| Compound | Space group | Case | Method | Remark | Emission peak if radiative (electron capture at charge +2) [eV] |
|---|---|---|---|---|---|
| 4H-SiC | P63mc | Ta on C's site, on the 2a site with 4 Si neighbours at a mean 1.89 Å | r²SCAN with HSE06 band edges | such peaks were too low in GaN | 1.36 |